| compound | theory | remark | Allen-Feldman thermal conductivity at 300 K [W/(m K)] | thermal diffusivity at 300 K [mm²/s] |
|---|---|---|---|---|
| amorphous hafnium scandium silicon aluminum oxynitride (Hf0.58Sc0.23Si0.14Al0.05O0.744N0.744) | r²SCAN+rVV10 | a learned potential made the glass; this method failed its lab check; its conductivities tend to be low | 0.764 | 0.317 |
| amorphous B75H25 at 1.286 g/cm³ | r²SCAN+rVV10 | a learned potential made the glass; this method failed its lab check; its conductivities tend to be low | 0.488 | 0.290 |
| a-Sn0.6Mg0.24Ge0.16O1.76 | r²SCAN+rVV10 | a learned potential made the glass; this method failed its lab check; its conductivities tend to be low | 0.824 | 0.333 |
| a-S0.5Sb0.23Ag0.2Se0.07 | r²SCAN+rVV10 | a learned potential made the glass; this method failed its lab check; its conductivities tend to be low | 0.216 | 0.134 |
| a-Al0.48Si0.36P0.16O1.84 | r²SCAN+rVV10 | a learned potential made the glass; this method failed its lab check; its conductivities tend to be low | 0.921 | 0.484 |
| a-Si3B2 (ρ = 1.956 g/cm³) | r²SCAN+rVV10 | a learned potential made the glass; this method failed its lab check; its conductivities tend to be low | 0.623 | 0.373 |
| amorphous indium zinc oxide (Zn/(In+Zn) = 0.34) | r²SCAN+rVV10 | a learned potential made the glass; this method failed its lab check; its conductivities tend to be low | 0.765 | 0.303 |
| amorphous Ti73Hf27 oxide | r²SCAN+rVV10 | a learned potential made the glass; this method failed its lab check; its conductivities tend to be low | 1.01 | 0.385 |
| an amorphous solid of 26.0% H, 37.7% N, 36.4% Si by atoms, at 2.3 g/cm³ | r²SCAN+rVV10 | a learned potential made the glass; this method failed its lab check; its conductivities tend to be low | 0.840 | 0.463 |
| amorphous 57.1HfO2–25Ta2O5–17.9La2O3 (mol%) | r²SCAN+rVV10 | a learned potential made the glass; this method failed its lab check; its conductivities tend to be low | 0.749 | 0.318 |
| a-Se0.54Ge0.24Te0.22 | r²SCAN+rVV10 | a learned potential made the glass; this method failed its lab check; its conductivities tend to be low | 0.132 | 0.109 |
| a-Se0.58As0.17Te0.13S0.12 | r²SCAN+rVV10 | a learned potential made the glass; this method failed its lab check; its conductivities tend to be low | 0.133 | 0.102 |